We ran transition-state theory on rev-vdW-DF2//r²SCAN+rVV10 on the reaction Hf(NMe2)4 → Hf(NMe2)3* + NMe2* (Hf(NMe2)4 = tetrakis(dimethylamido)hafnium) at a full inhibitor layer of butanethiol (bound by BuSH → C4H9S* + H*; 4.4 per nm²), less one molecule per cell, on bare NiSi(010), in the setting Pnma, whose b is the shortest axis (1.13 nm² cell, gas at 10 Pa) (remark: not checked against measurements; crowded by its periodic images; from a constrained structure, not a true saddle; the reference layer relaxed to a lower form; the slab has a lower form; with estimated vibrations) and found that its log k (base 10, k in s⁻¹) for the surface reaction from the adsorbed state at 250 °C is -27.9.